crystal	system	method	remark	result
sapphire (aluminum(III) oxide)	iridium interstitial (Ir_{i}), defect charge of +3	r2SCAN meta-GGA	such values missed their lab check, which had only other elements; metastable, as the same atoms form a lower defect	Al 2p XPS binding energy shift from the pristine host (initial-state approximation, one atom 1.1 Å away from the defect center) 1.88 eV; initial-state chemical shift of the Al 2p binding energy with respect to the defect-free host, averaged over 3 atoms located 3.1 Å from the center of the defect 1.25 eV; Al 2p XPS binding energy shift from the pristine host (initial-state approximation, one atom 3.4 Å away from the defect center) 1.30 eV; Al 2p XPS binding energy shift from the pristine host (initial-state approximation, one atom 3.7 Å away from the defect center) 1.35 eV
AlN (aluminium nitride)	gallium–germanium complex (GaAl–GeAl), defect charge of +1	r2SCAN meta-GGA	such values missed their lab check, which had only other elements	Al 2p XPS binding energy shift from the pristine host (initial-state approximation, one atom 3.5 Å away from the defect center) 0.56 eV; Al 2p XPS binding energy shift from the pristine host (initial-state approximation, one atom 3.9 Å away from the defect center) 0.33 eV; initial-state chemical shift of the Al 2p binding energy with respect to the defect-free host, averaged over 2 atoms located 4.1 Å from the center of the defect 0.31 eV; initial-state chemical shift of the Al 2p binding energy with respect to the defect-free host, averaged over 2 atoms located 4.4 Å from the center of the defect 0.30 eV; Al 2p XPS binding energy shift from the pristine host (initial-state approximation, one atom 4.5 Å away from the defect center) 0.52 eV
AlAs (aluminium arsenide)	silicon–vacancy complex (SiAl–VAs), defect charge of 0	r2SCAN meta-GGA	such values missed their lab check, which had only other elements; one k-point can split like atoms by about 0.3 eV	initial-state chemical shift of the Al 2p binding energy with respect to the defect-free host, averaged over 3 atoms located 2.8 Å from the center of the defect 0.49 eV; initial-state chemical shift of the Al 2p binding energy with respect to the defect-free host, averaged over 3 atoms located 4.2 Å from the center of the defect -0.01 eV